Computed values

r²SCAN gives C on As's site next to Te on As's site in zinc-blende AlAs (F-43m) (charge 0) an average net Bader charge of 4 arsenic atoms at a distance of 5.2 Å from the defect centre of -1.98 e, a QTAIM charge of a single As atom 5.9 Å away from the defect centre of -1.99 e, a QTAIM charge of a single As atom 6.1 Å away from the defect centre of -1.99 e and an average net Bader charge of 2 aluminum atoms at a distance of 6.4 Å from the defect centre of 1.99 e.
r²SCAN predicts that As on Si's site next to P on Si's site in 4H-SiC (P63mc) (4H polytype, charge 0, on the Si site with 4 C at 1.88 to 1.89 Å and the Si site with 4 C at 1.89 to 1.90 Å, atom: As with 4 C at 1.97 to 2.48 Å, part of the defect) has a ground-state Bader charge of As of 0.88 e.
r²SCAN gives the O$_{\mathrm{As}}$-As$_{\mathrm{Ga}}$ associate in zincblende GaAs (in the q = -1 charge state) an average net Bader charge of 2 arsenic atoms at a distance of 4.0 Å from the defect centre of -0.68 e, an average net Bader charge of 2 arsenic atoms at a distance of 4.1 Å from the defect centre of -0.67 e, a QTAIM charge of a single As atom 4.2 Å away from the defect centre of -0.63 e, an average net Bader charge of 2 gallium atoms at a distance of 4.4 Å from the defect centre of 0.65 e, an average net Bader charge of 2 gallium atoms at a distance of 4.5 Å from the defect centre of 0.65 e and an average net Bader charge of 2 arsenic atoms at a distance of 4.6 Å from the defect centre of -0.67 e.